Simulation summary

crystal  space group  case  method  remark  ΔE_f [eV]
Ni6Zn2C  #225  neutral nickel antisite on the zinc site, 36 atoms per supercell, pure elements as reference  HSE06  doubtful: it includes the strain energy of another functional's geometry  1.64